First-principles data

Task: estimate the rev-vdW-DF2 result for the reaction AlH(CH3)2* → AlH(CH3)* + CH3* on Al-terminated RuAl(100) precovered with 3.1 (Cp) per nm² (1.61 nm² surface supercell) (remark: this method missed its lab check on clean surfaces' barriers; no saddle, and the path may rise further).
Answer: highest energy on the proposed pathway, referenced to products adsorbed on separate slabs 0.65 eV

Task: estimate the r²SCAN with HSE06 band edges result for the Fe interstitial in ordered Hf0.5Zr0.5O2 [P2_1, no. 4] (alloy with an ordered atomic arrangement) (remark: a lower state may be missing; less sure for a partly filled d or f shell; the host's gap may be too narrow).
Answer: double acceptor level (-/2-) above Ev 5.04 eV and double acceptor level (-/2-) below Ec 0.66 eV